Formula & Symmetry & Case & Functional & Remark & Net spin on the atom (in its Voronoi cell) [electrons] \\
\hline
4H-SiC & P63mc & Mg on Si's site next to interstitial H, 4H polytype, charge +1, spin 1, on the quasi-cubic site of Si, about Cs symmetry, nucleus: Si with 4 C at 1.85 to 1.88 Å, 1.85 Å from the atom with the most spin, mean of 2 alike & DD-PBE0 on HSE06 geometries & - & 0.000 \\
elemental silicon & - & Au–H complex (Au$_{Si}$–H$_{i}$), charge -1, spin 1/2, about C1 symmetry, nucleus: Si with 4 Si at 2.36 to 2.37 Å, 7.72 Å from the atom with the most spin & PBEsol on HSE06 geometries & - & 0.032 \\
β-trisilicon tetranitride & P6$_3$/m, no. 176 & C–P complex (C$_{N}$–P$_{Si}$), charge +1, spin 1/2, on the N site with 3 Si at a mean 1.73 Å, about Cs symmetry, nucleus: C with 1 P at 1.74 Å and 2 Si at 1.84 to 1.85 Å, part of the defect and with the most spin & r2SCAN on HSE06 geometries & - & 0.693 \\
alpha-quartz silicon(IV) oxide & P3$_2$21, no. 154 & F–P complex (F$_{O}$–P$_{Si}$), charge +1, spin 1/2, about C1 symmetry, nucleus: P with 3 O at 1.53 to 1.55 Å, part of the defect and with the most spin & PBEsol on HSE06 geometries & this charge is never the stable one & 0.534 \\